At the r2SCAN+U level, MnAuF5 in P4/mmm shows a D_calc of 4.65 g/cc, an energy above the convex hull of competing phases of 75 meV/atom and a density of states at the Fermi level of 0.15 per eV per atom.
According to r²SCAN, Li1 Na1 S1 in P4/nmm, tetragonal has a D_calc of 1.97 g/cc, an energy above the convex hull of competing phases of -10 meV/atom and an atomization energy per atom of 3.27 eV/atom.
At the r²SCAN level, Ga1 Ge3 O6 in Pmn2₁, orthorhombic shows a D_calc of 5.66 g/cc, an energy above the convex hull of competing phases of 85 meV/atom, an atomization energy per atom of 4.82 eV/atom and a density of states at the Fermi level of 0.03 per eV per atom.
According to r²SCAN, Ge1 Zr2 in I4/mcm, tetragonal has a D_calc of 7.05 g/cc, an energy above the convex hull of competing phases of -25 meV/atom, an atomization energy per atom of 5.89 eV/atom and a density of states at the Fermi level of 0.45 per eV per atom.
According to r2SCAN+rVV10, Nb3C14Te6 in P3 has a D_calc of 5.11 g/cc, an energy above the convex hull of competing phases of 35 meV/atom, an atomization energy per atom of 6.41 eV/atom and a density of states at the Fermi level of 0.18 per eV per atom.
When CuGaTe2 (I-42d) is measured, the density is 5.99 g/cm³ (chalcopyrite) and the cohesive energy is 3.239 eV per atom (heat of atomization). At the r²SCAN level, chalcopyrite CuGaTe₂ shows a D_calc of 5.90 g/cc, an energy above the convex hull of competing phases of -36 meV/atom and an atomization energy per atom of 3.16 eV/atom.
According to r²SCAN, Ca2Mn3Sb2O12 in R3 has a D_calc of 4.95 g/cc and an atomization energy per atom of 4.97 eV/atom.
At the r2SCAN+rVV10 level, Al1 Li2 N3 Sr2 in P3m1, trigonal shows a D_calc of 4.13 g/cc, an energy above the convex hull of competing phases of 175 meV/atom and an atomization energy per atom of 3.96 eV/atom.
According to PBE, K2NiF4-type Rb₂ZnF₄ has a D_calc of 4.18 g/cc, an energy above the convex hull of competing phases of -13 meV/atom and an atomization energy per atom of 3.62 eV/atom.
At the PBE level, Hf1 Ir2 Lu1 in Fm-3m, cubic shows a D_calc of 16.72 g/cc, an energy above the convex hull of competing phases of 49 meV/atom, an atomization energy per atom of 7.18 eV/atom and a density of states at the Fermi level of 0.77 per eV per atom.
According to r²SCAN, As3 Rb1 Zn4 in P4/mmm, tetragonal has a D_calc of 5.29 g/cc, an energy above the convex hull of competing phases of -23 meV/atom and an atomization energy per atom of 2.30 eV/atom.
At the PBE level, BaPtSi3 in I4mm shows a D_calc of 6.96 g/cc, an energy above the convex hull of competing phases of -40 meV/atom, an atomization energy per atom of 4.84 eV/atom and a density of states at the Fermi level of 0.34 per eV per atom.
At the r²SCAN level, C2 Ca1 Li1 N1 in Cm, monoclinic shows a D_calc of 2.26 g/cc, an energy above the convex hull of competing phases of -25 meV/atom and an atomization energy per atom of 5.29 eV/atom.
According to r²SCAN, Li5 S4 Tl1 in Pmm2, orthorhombic has a D_calc of 3.21 g/cc, an energy above the convex hull of competing phases of 52 meV/atom and an atomization energy per atom of 3.34 eV/atom.
According to PBE, RbAs in P212121 has a D_calc of 3.65 g/cc, an energy above the convex hull of competing phases of -17 meV/atom and an atomization energy per atom of 2.30 eV/atom.
According to PBE, Li1 Sb1 Sr1 in Pnma, orthorhombic has a D_calc of 4.33 g/cc, an energy above the convex hull of competing phases of -80 meV/atom and an atomization energy per atom of 2.94 eV/atom.